Formula & System & Method & Remark & Result \\
\hline
a 6-layer stack of MoS2 in AbA BcB CaC BcB CaC BcB stacking & sites lettered from the bottom, anions in capitals & LDA & not checked against measurements & valence band maximum relative to the vacuum above -5.356 eV; conduction band minimum relative to the vacuum above -4.582 eV \\
bilayer of GaSe-type GaInS2 (S-In-Ga-S from the bottom) on HfSe2 in AbC BaaB stacking & stacking sequence read from the bottom up, capital letters denote anions, lattice-matched by strain & rev-vdW-DF2 with spin-orbit coupling & not checked against measurements & valence band maximum relative to the vacuum above (at Γ) -5.229 eV; share of the valence band maximum on layer 1 from the bottom 100 %; share of the valence band maximum on layer 2 from the bottom 0.00 %; conduction band minimum relative to the vacuum above (at M) -4.937 eV; share of the conduction band minimum on layer 1 from the bottom 99 %; share of the conduction band minimum on layer 2 from the bottom 1 % \\